Computed values

Crystal, Space group, Case, Functional, Remark, Substitution energy [eV]
scandium zinc indium oxide (ScZnInO4), R3m, "Ga dopant on a Zn site (Ga_Zn), 1 of 4 replaced", r2SCAN, -, 0.18
gallium aluminum phosphide (GaAlP2), P3m1, "Mg dopant on an Al site (Mg_Al) (site 2 of 3), 1 of 9 replaced", PBEsol, doubtful, 1.19
wurtzite GaAs, -, "Pb dopant on a Ga site (Pb_Ga), 1 of 24 replaced", LDA, doubtful: it includes the strain energy of another functional's geometry, 1.56
K2BiNbO6, Fm-3m, "Zr substituting for Bi, 1 in 4", PBEsol, -, -6.74
intermetallic ThNi2, Fd-3m, "Au dopant on a Ni site (Au_Ni), 1 of 16 replaced", vdW-DF-cx, doubtful: it includes the strain energy of another functional's geometry, 0.12
delta′-NbN, P63/mmc, "C dopant on a N site (C_N), 1 of 18 replaced", LDA, doubtful: it includes the strain energy of another functional's geometry, 2.16
defect chalcopyrite Al2CdTe4, -, "Li dopant on a Cd site (Li_Cd), 1 of 5 replaced", SevenNet-0 (machine-learned potential), -, -0.73
titanium aluminum carbide (Ti5Al2C3), R-3m, "Nb dopant on a Ti site (Nb_Ti) (site 1 of 3), 1 of 20 replaced", r2SCAN, doubtful: it includes the strain energy of another functional's geometry, 0.31